HSE run on theta-Al₂O₃, pair made of F on the O site and a H interstitial (F_{O}–Hᵢ), charge -1, spin 1/2, on the O site with 3 Al at a mean 1.83 Å, about C1 symmetry, nucleus: H with 2 Al at 1.65 to 1.66 Å, part of the defect, 2.86 Å from the atom with the most spin (remark: this charge is never the stable one) finished: A_iso(¹H) = 10.7 MHz, ¹H anisotropic hyperfine constant b (A∥ = a + 2b) = 4.26 MHz, local spin population from Voronoi analysis = 0.032 electrons, s-projected spin magnetization within the atom's PAW sphere = 0.003 electrons, atomic p spin population ρp (PAW sphere) = 0.001 electrons
DD-PBE0 on HSE06 geometries run on monoclinic HfO2 [P21/c], In on Hf's site next to interstitial H, charge -1, spin 1/2, about C1 symmetry, nucleus: H with 1 O at 0.98 Å and 1 Hf at 2.38 Å, part of the defect, 2.38 Å from the atom with the most spin (remark: this charge is never the stable one) finished: A_iso(¹H) = 7.49 MHz, ¹H anisotropic hyperfine constant b (A∥ = a + 2b) = 1.98 MHz, local spin population from Voronoi analysis = 0.011 electrons